Simulation summary

* Hf5VC2N4 [P3m1], neutral N vacancy (site 4 of 4), 48-atom cell: DFT-r2SCAN density of states within about 0.4 eV of the Fermi energy 0.296 states/eV per atom
* Na5PO4Te [P4/nmm]: DFT-r2SCAN (remark: doubtful) hole effective mass m_h* harmonically averaged over directions 1.684 m_0
* WMo4S10 [Cm]: PET-OMat-S+D3(BJ) (machine-learned potential) shear modulus (VRH average) 36.65 GPa, E_VRH 90.82 GPa, ν_H 0.239
* K2MgSnTe4 [I-42m]: DFT-PBEsol hole effective mass m_h* harmonically averaged over directions 0.580 m_0, shear modulus (VRH average) 11.51 GPa, E_VRH 28.83 GPa, elastic modulus C11 32.58 GPa, elastic modulus C12 12.04 GPa
* MnRhTe [F-43m]: DFT-HSE06 density of states within about 0.2 eV of the Fermi energy 0.327 states/eV per atom, spin polarization near the Fermi level 51.24 %, maximum local spin moment 4.316 μB
* RhBO3 [R-3c], Ru_Rh defect, 1 out of 8: DFT-HSE06 calculated largest energy gap near the Fermi level 2.441 eV, calculated energy gap between occupied and unoccupied states 2.441 eV, total magnetization of the cell 1 μB, maximum local spin moment 0.861 μB
* SrIn2O4 (strontium indate) [Fd-3m], S_O defect, 1 out of 16: DFT-PBEsol calculated largest energy gap near the Fermi level 1.492 eV, calculated energy gap between occupied and unoccupied states 1.492 eV [expt.: undoped SrIn2O4 (tunnel structure, Pnma): band gap = 3.6 eV]
* Ni2ZnAl2 [P-3m1], (0001) surface, 14.6 Å film: DFT-HSE06 (remark: doubtful: it includes the strain energy of another functional's geometry) surface formation energy 1.74 J/m²
* stishovite (SiO2) [P42/mnm]: MACE-MPA-0 (machine-learned potential) elastic modulus C44 226.6 GPa, ν_H 0.210, longitudinal wave velocity of the polycrystalline aggregate 11.60 km/s, transverse sound velocity v_t of the polycrystalline aggregate 7.029 km/s, θ_D^el 1151 K [expt.: C44 = 252 GPa (stishovite (rutile structure), 298 K), Poisson's ratio = 0.217 (stishovite), longitudinal speed of sound = 11.7 km/s (stishovite, 298 K, isotropic average from elastic moduli), transverse speed of sound = 7.36 km/s (stishovite, 298 K, isotropic average from elastic moduli), Debye temperature = 1217 K (stishovite, 298 K, from elastic constants, from room-temperature elastic moduli)]
* Zn5S4Te(100) surface [I-4], film thickness 13.0 Å: DFT-HSE06 ionization potential (IP) 6.26 eV
* MgB [R-3m]: DFT-PBEsol density of states within about 0.2 eV of the Fermi energy 0.233 states/eV per atom, average band velocity magnitude at E_F 7.038 10⁵ m/s
* La3Mn2N5 [Immm]: DFT-PBEsol (remark: not the ground state; without LO-TO splitting) highest optical phonon frequency at Γ 578 1/cm
* SrCu2O3 [Pmmn], Br substituting for O (6-fold site), 1 in 24: SOGGA density of states within about 0.4 eV of the Fermi energy 0.312 states/eV per atom
* TiCuGeSi [P4/nmm]: PET-OMat-S (machine-learned potential) elastic modulus C44 90.78 GPa, ν_H 0.251, longitudinal wave velocity of the polycrystalline aggregate 6.009 km/s, transverse sound velocity v_t of the polycrystalline aggregate 3.466 km/s, θ_D^el 471.0 K
* Ca2Pd3Ag [R-3m]: DFT-r2SCAN cell parameter a 5.528 Å, unit-cell edge length c 13.22 Å
* Ag3In(100) surface [I4/mmm], film thickness 4.2 Å: DFT-r2SCAN calculated band-gap energy 0.00 eV